PBEsol gives the (101) surface plane of CrAl₄ (I4/m, no. 87) (12.1 Å film) a mean nearest-neighbor separation of 2.604 Å, a film thickness t from the outermost nuclear positions of 11.55 Å and a minimum atomic pair distance r_min of 2.586 Å.
r²SCAN gives the (112̄0) surface plane of ordered Cd₀.₅Zn₀.₅Se (R3m, no. 160) (6.2 Å film) a mean nearest-neighbor separation of 2.484 Å, a film thickness t from the outermost nuclear positions of 4.748 Å and a minimum atomic pair distance r_min of 2.382 Å.
PBEsol gives a thin (101̄0)-oriented layer of Zr₆CuAs₂ (about 13 Å thick (on the ordered crystal's own axes), with Nb for the outermost Zr) a mean nearest-neighbor separation of 2.706 Å, a distance between the outermost atomic planes of 10.63 Å and a nearest-neighbor distance between a substituted site and the rest of the film of 2.702 Å.
HSE06 predicts that the (100) surface plane of ordered In₀.₆Ga₀.₂Al₀.₂Sb (Imm2, no. 44) (6.8 Å film) has a mean nearest-neighbor separation of 2.739 Å, a film thickness t from the outermost nuclear positions of 5.176 Å and a minimum atomic pair distance r_min of 2.659 Å.